First-principles data

bare monoclinic HfO2(-111), ordered monolayer of the thiol C12H26S (R-SH → RS* + H*, R = dodecyl, H* on a surface anion), 2.29 molecules per nm², 1 per cell
functional: optB88-vdW on rev-vdW-DF2 geometries
remark: this kind of calculation missed its lab check; such changes were mostly too negative
coating-induced work function change Δφ from the vacuum level shift under flat-band conditions: -0.83 eV

bare W(110), ordered monolayer of the thiol C6H6S (R-SH → RS* + ½ H2, R = phenyl), 4.72 molecules per nm², 2 per cell
functional: BEEF-vdW on rev-vdW-DF2 geometries
remark: this kind of calculation missed its lab check; such changes were mostly too negative
work-function modification Δϕ due to the coating: -1.92 eV

clean Cu(100), ordered monolayer of the sulfonic acid C18H38O3S (R-SO3H → RSO3* + ½ H2, R = octadecyl), 5.26 × 10¹⁴ molecules/cm², 2 per cell
functional: rev-vdW-DF2
remark: this kind of calculation missed its lab check; such changes were mostly too negative
work-function modification Δϕ due to the coating: -0.62 eV

bare α-Al2O3(0001), ordered monolayer of the phosphonic acid C6H6F9O3P (R-PO(OH)2 → RPO3H* + H*, R = 1H,1H,2H,2H-perfluorohexyl, H* on a surface anion), 2.56 molecules per nm², 1 per cell
functional: rev-vdW-DF2
remark: this kind of calculation missed its lab check; such changes were mostly too negative; protons moved, so the layer isn't quite the equation's product; includes a rearrangement of the surface
coating-induced work function change Δφ from the vacuum level shift under flat-band conditions: 0.47 eV

clean Ru(0001), ordered monolayer of the phosphonic acid C2H7O3P (R-PO(OH)2 → RPO3H* + ½ H2, R = ethyl), 3.97 × 10¹⁴ molecules/cm², 1 per cell
functional: rev-vdW-DF2
remark: this kind of calculation missed its lab check; such changes were mostly too negative
work-function modification Δϕ due to the coating: -2.58 eV

clean Co(0001), ordered monolayer of the carboxylic acid C12H24O2 (R-COOH → RCOO* + ½ H2, R = undecyl), 3.81 × 10¹⁴ molecules/cm², 1 per cell
functional: r2SCAN+rVV10 on rev-vdW-DF2 geometries
remark: this kind of calculation missed its lab check; such changes were mostly too negative
work-function modification Δϕ due to the coating: -1.38 eV

bare anatase TiO2(101), ordered monolayer of the thiol C11H24OS (R-SH → RS* + H*, R = 11-hydroxyundecyl, H* on a surface anion), 2.58 molecules per nm², 1 per cell
functional: BEEF-vdW on rev-vdW-DF2 geometries
remark: this kind of calculation missed its lab check; such changes were mostly too negative; protons moved, so the layer isn't quite the equation's product
coating-induced work function change Δφ from the vacuum level shift under flat-band conditions: -1.64 eV

bare monoclinic WO3(001), ordered monolayer of the thiol C12H10S (R-SH → RS* + H*, R = biphenyl-4-yl, H* on a surface anion), 1.84 molecules per nm², 1 per cell
functional: BEEF-vdW on rev-vdW-DF2 geometries
remark: this kind of calculation missed its lab check; such changes were mostly too negative; protons moved, so the layer isn't quite the equation's product
coating-induced work function change Δφ from the vacuum level shift under flat-band conditions: -1.22 eV

pristine TiN(100), ordered monolayer of the phosphonic acid C11H25O3P (R-PO(OH)2 → RPO3H* + ½ H2, R = undecyl), 3.74 × 10¹⁴ molecules/cm², 1 per cell
functional: rev-vdW-DF2
remark: this kind of calculation missed its lab check; such changes were mostly too negative
work-function modification Δϕ due to the coating: 0.51 eV